Within PBEsol on HSE06 bands+SOC, 3R-MoSe$_{2}$ in #160 (under biaxial strain of +2.4% in the (0001) plane) (remark: doubtful: the differences between the cells may be largely numerical noise or rounding) is found to have a hole mobility perpendicular to the strained plane at room temperature of 103.8 cm²/(V s). Within DFT (LDA), ZnTiF6 in Fm-3m (+3% biaxial strain in the (001) plane, other dimensions held) is found to have a computed E$_{gap}$ of 4.33 eV. Within r²SCAN+rVV10, Pd$_{3}$LiNaO$_{4}$ in #44 (remark: doubtful) is found to have an electron band mass of 1.37 m_e. Within SG4, RbFrSe$_{2}$S$_{2}$ in #12 is found to have a mean density of states in a window of roughly ±0.4 eV centred on E$_{F}$ of 0.461 states/eV per atom. Within PET-OMAD-S (machine-learned potential), chalcopyrite CuGaTe2 in I-42d is found to have a polycrystalline shear modulus in the Voigt-Reuss-Hill approximation of 22.42 GPa, an aggregate Young's modulus Y (VRH) of 58.98 GPa, a second-order elastic constant C$_{11}$ of 71.38 GPa, a second-order elastic constant C$_{12}$ of 44.30 GPa, a second-order elastic constant C$_{13}$ of 43.95 GPa and a second-order elastic constant C$_{33}$ of 71.36 GPa. In experiments on it, the Young's modulus is 60.4 GPa (chalcopyrite, ultrasound). TiNbGeC in P63mc was studied in DFT-PBEsol, where its bulk modulus B equals 187 GPa. AlGa$_{3}$PAs$_{3}$ in #25 (under uniaxial strain of +1.5% in the [010] direction, other dimensions fixed) was studied in DFT-r2SCAN, where its computed E$_{gap}$ equals 1.30 eV. Within DFT-PBEsol, PdHf$_{3}$ in #123 is found to have an average volume per atom of 19.4 Å3/atom.